Simulation summary

formula & space group & system & theory & result \\
\hline
Ge4 Ni1 Pd2 Pt1 & #6 & +4.5% axial strain along [001] at fixed cross-section & MS2 & average DOS within approximately ±0.2 eV of the Fermi level 0.340 states/eV per atom \\
As1 F1 Mg1 O4 Pb1 & #15 & - & SevenNet-0 (machine-learned potential) & V/N 14.0 Å³ per atom \\